Compound	Space group	Case	Functional	Remark	Result
monoclinic GaAlPSb	P2/m	neutral v_Ga defect, 32-atom cell, μi = μi(pure element)	DFT-HSE06	doubtful: it includes the strain energy of another functional's geometry	E_f 1.28 eV
Pt2OCl2	I41/amd	-	DFT-r2SCAN	-	calculated E_gap 1.36 eV
tetragonal CdHg₄Te₅	I-4m2	-	MS2	-	calculated gap between the highest occupied and lowest unoccupied levels 0.021 eV
monoclinic CaAgGa₄	C2/m	(110) face, film thickness 5.1 Å	DFT (LDA)	doubtful	average DOS within approximately ±0.2 eV of the Fermi level 0.423 states/eV per atom
MgRh4ZnGa2	P4/mmm	Hg substituting for Zn, 1 in 4	DFT-HSE06	-	substitution energy E_sub 1.85 eV
phenacite-type germanium nitride	-	Mn_Ge defect, substitution level 1/18	DFT-HSE06	-	calculated largest energy gap near the Fermi level 1.538 eV; calculated gap between the highest occupied and lowest unoccupied levels 1.538 eV; total magnetic moment per cell 3 μ_B; maximum atom-resolved spin moment 2.643 μ_B
ZrSn₂Se₆	-	Sb_Se defect in a sheet, substitution level 1/24	DFT (LDA)	doubtful: it includes the strain energy of another functional's geometry	substitution energy E_sub 0.90 eV
monoclinic Mg₈YAg₄	C2/m	neutral Mg_Ag defect, 26-atom cell, μi = μi(pure element)	DFT-r2SCAN	-	E_f 0.39 eV